When the intermetallic Mg3Co2 (310) surface (space group P4132) is calculated with DFT-r2SCAN, the WF is 3.68 eV.
We ran DFT-r2SCAN on the (112) surface of Tb2Ni2Zn (space group Immm) (no spin) and found that its WF is 3.37 eV.
We ran DFT-PBEsol on a (100) slab of strontium iridium silicide SrIrSi4 (space group Pmma) and found that its WF is 4.19 eV.
We ran DFT-r2SCAN on the intermetallic NiIr3 (110) surface (space group I4/mmm) and found that its WF is 4.94 eV.
When a (210) slab of zirconium platinum silicide ZrPtSi (space group Pnma) is calculated with DFT-r2SCAN, the WF is 4.32 eV.
When the intermetallic MnFe4Ga (10-3) surface (space group P-1) is calculated with DFT-r2SCAN, the WF is 4.61 eV.
When a (10-10) slab of actinium titanium germanide AcTiGe3 (space group P63/mmc) is calculated with DFT-r2SCAN, the WF is 3.77 eV.
When a (2-1-11) slab of scandium zirconium nitride Sc7Zr2N6 (space group P-31m) is calculated with r2SCAN+rVV10, the WF is 3.06 eV.
When the (310) surface of Sc5GaS4 (space group I4/m) is calculated with DFT-r2SCAN, the WF is 3.26 eV.
We ran DFT-r2SCAN on the HfSiAs (210) surface (space group Pnma) and found that its WF is 4.31 eV.
When the intermetallic RuGaAl (010) surface (space group Fdd2) is calculated with DFT-r2SCAN, the WF is 4.49 eV.
When the Ge3AsTe4 (110) surface (space group Imm2) is calculated with r2SCAN+rVV10, the WF is 4.13 eV.
When a (10-10) slab of titanium tungsten carbide TiW4C5 (space group P63/mmc) is calculated with DFT-r2SCAN, the WF is 4.90 eV.
We ran DFT-r2SCAN on the intermetallic NiCuZn2 (101) surface (space group P4/mmm) (non-spin-polarized) and found that its WF is 4.52 eV.
When the Nb5Se2S2 (110) surface (space group P42/n) is calculated with DFT-r2SCAN, the WF is 3.76 eV.
We ran DFT-r2SCAN on the ordered HfGe0.5Si1.5 (100) surface (space group Amm2) and found that its WF is 4.44 eV.
When a (10-11) slab of titanium gold oxide Ti2AuO (space group P63/mmc) is calculated with DFT-r2SCAN, the WF is 3.95 eV.
When the (010) surface of Ho2AlGe2 (space group Immm) is calculated with DFT-r2SCAN, the WF is 4.18 eV.
When the bcc Cs (111) surface is calculated with r2SCAN+rVV10, the WF is 1.98 eV. In the lab, it shows a work function of 1.9 eV (bcc, single crystal, (111) face).
When the intermetallic GdNi4Al (131) surface (space group Cmmm) is calculated with DFT-r2SCAN, the WF is 4.07 eV.
We ran DFT-r2SCAN on the intermetallic TaWMoAl (012) surface (space group Pmmm) and found that its WF is 4.48 eV.
We ran DFT-r2SCAN on a (110) slab of lithium tin sulfide LiSn4S8 (space group F-43m) and found that its WF is 6.35 eV.
We ran DFT-r2SCAN on a (10-12) slab of cobalt beryllium silicide Co3Be2Si (space group P-3m1) (non-spin-polarized) and found that its WF is 4.97 eV.
When the intermetallic Sm6Os5Be7 (11-20) surface (space group P63/mcm) is calculated with DFT-r2SCAN, the WF is 2.54 eV.